{"formula": "2H-SnS2", "sg": "P-3m1", "xc": "DFT-LDA", "directional harmonic mean hole mass ⟨1/mh*⟩⁻¹ [m₀]": 1.069}
{"formula": "monoclinic SiSTe", "sg": "P2_1/c", "xc": "r2SCAN+D3(BJ)", "directional harmonic mean hole mass ⟨1/mh*⟩⁻¹ [m₀]": 1.429}